First-principles data

Ni3Sn-type La3Al in P6_3/mmc, hexagonal, (0001) surface plane, 5.4 Å film / r²SCAN+SOC / E_vac − EF: 3.09 eV
tetragonal Pb3SnSe3Te in P4mm, tetragonal, (110) surface plane, 9.4 Å film / r²SCAN / average nearest-neighbor distance ⟨dNN⟩: 2.882 Å / distance between the top and bottom atomic planes of the slab: 6.211 Å / minimum atomic pair distance r_min: 2.696 Å
tetragonal Ti2NbMo5 in I4/mmm, tetragonal / r²SCAN+rVV10 (remark: doubtful: it includes the strain energy of another functional's geometry) / mixing enthalpy with respect to Im-3m Ti3Mo5 and Im-3m Nb3Mo5: -4.482 meV atom⁻¹
orthorhombic La2AuCu4Sn3 in C222, orthorhombic, lithium at the copper position (site 1 of 3), 1 in 12 / r²SCAN / energy of substitution: -0.38 eV
orthorhombic Ta4VPd in Amm2, orthorhombic / r²SCAN / V/N: 16.7 Å³ per atom
orthorhombic UNi2Al3 in Cmmm, orthorhombic / PBEsol / cell parameter a: 5.123 Å / lattice parameter b: 8.869 Å / lattice constant c: 3.997 Å
rhombohedral Ta2Nb2V3C7 in R-3m, rhombohedral / PBEsol / D(E) averaged from about 0.4 eV below to about 0.4 eV above EF: 0.456 states/eV per atom / Hill shear modulus: 211.7 GPa / VRH Young's modulus: 521.3 GPa / elastic stiffness constant C11: 594.8 GPa / elastic stiffness constant C12: 166.9 GPa / elastic stiffness constant C13: 211.2 GPa
tetragonal SrCu2SiS4 in I-42m, tetragonal, (100) surface plane, 6.1 Å film / SG4 / valence band maximum below the vacuum level: 4.78 eV